Computed values

We ran r2SCAN+rVV10 on the etch step *PtCl2 + *Cl → PtCl3(g) (the Pt is an adatom, and takes Cl from the terrace) on Pt(111) bearing 0.9 terrace Cl per nm² (1.07 nm² surface cell) (remark: its electronic state is in doubt) and found that its Pt-Cl distance at the transition state (a bond that the reaction forms) is 2.50 Å, its Pt-Cl distance at the transition state (a bond that the reaction breaks, shorter of two) is 2.84 Å, its Pt-Cl distance at the transition state (a bond that the reaction breaks, longer of two) is 4.49 Å and its lower bound on the transition state's imaginary frequency is 116 cm-1.